DFT results

Task: estimate the PW6B95-D3(BJ)//ωB97X-D3(BJ) result for the exchange reaction TiH₃F(g) + BH₃(g) → TiH₄(g) + BH₂F(g) (remark: not checked against measurements).
Answer: enthalpy change of the reaction at 298 K 92.3 kJ mol⁻¹

Task: estimate the ωB97M-V//ωB97X-D3(BJ) result for the exchange reaction Zr(C₂H₅)F₃(g) + Zn(C₂H₅)₂(g) → Zr(C₂H₅)₂F₂(g) + Zn(C₂H₅)F(g) (remark: not checked against measurements).
Answer: enthalpy change of the reaction at 298 K 114.1 kJ mol⁻¹, reaction Gibbs free energy (T = 100 °C, p = 1 bar) 114.1 kJ mol⁻¹, reaction Gibbs free energy (T = 200 °C, p = 1 bar) 114.2 kJ mol⁻¹, reaction Gibbs free energy (T = 300 °C, p = 1 bar) 114.2 kJ mol⁻¹ and reaction Gibbs free energy (T = 400 °C, p = 1 bar) 114.2 kJ mol⁻¹

Task: estimate the r²SCAN-D4//ωB97X-D3(BJ) result for the formation of Al(CH₂)(CH₃)₂ and OH from Al(CH₃)₃ and a free O atom via gas-phase abstraction.
Answer: enthalpy change of the reaction at 298 K -40.8 kJ mol⁻¹

Task: estimate the ωB97M-V//ωB97X-D3(BJ) result for the protolytic elimination of HCl from Pt(NH₂)Cl(CO)₂ + NH₃ to form Pt(NH₂)₂(CO)₂ in the gas phase (remark: this method missed its lab check on transition metals' reaction enthalpies).
Answer: enthalpy change of the reaction at 298 K 92.5 kJ mol⁻¹, reaction Gibbs free energy (T = 100 °C, p = 1 bar) 96.1 kJ mol⁻¹, reaction Gibbs free energy (T = 200 °C, p = 1 bar) 96.7 kJ mol⁻¹, reaction Gibbs free energy (T = 300 °C, p = 1 bar) 97.2 kJ mol⁻¹ and reaction Gibbs free energy (T = 400 °C, p = 1 bar) 97.5 kJ mol⁻¹

Q: What does PW6B95-D3(BJ)//ωB97X-D3(BJ) give for the protolytic elimination of HBr from ScBr₃ + H₂O₂ to form Sc(OOH)Br₂ in the gas phase (remark: the same calculation in ωB97M-V missed its lab check on transition metals' reaction enthalpies)?
A: The enthalpy change of the reaction at 298 K is -14.8 kJ mol⁻¹.

Q: What does r²SCAN-D4//ωB97X-D3(BJ) give for the gas-phase silylation Rh(Me-amd)(CO)2 + SiH4 → Rh(SiH3)(CO)2 + HMe-amd (HMe-amd: N,N'-dimethylacetamidine, Me-amd: N,N'-dimethylacetamidinate) (remark: not checked against measurements)?
A: The enthalpy change of the reaction at 298 K is 88.5 kJ mol⁻¹.

Q: What does r²SCAN-D4//ωB97X-D3(BJ) give for the gas-phase ligand exchange Ti(CH3)2Cp2 + Zn(C2H5)2 → Ti(C2H5)(CH3)Cp2 + Zn(C2H5)(CH3) (remark: not checked against measurements)?
A: The enthalpy change of the reaction at 298 K is -7.0 kJ mol⁻¹.

Q: What does ωB97M-V//ωB97X-D3(BJ) give for the exchange reaction WH₂Cl₄(g) + BH₃(g) → WH₃Cl₃(g) + BH₂Cl(g) (remark: not checked against measurements)?
A: The enthalpy change of the reaction at 298 K is -67.1 kJ mol⁻¹, the reaction Gibbs free energy (T = 100 °C, p = 1 bar) is -71.5 kJ mol⁻¹, the reaction Gibbs free energy (T = 200 °C, p = 1 bar) is -72.6 kJ mol⁻¹, the reaction Gibbs free energy (T = 300 °C, p = 1 bar) is -73.7 kJ mol⁻¹ and the reaction Gibbs free energy (T = 400 °C, p = 1 bar) is -74.7 kJ mol⁻¹.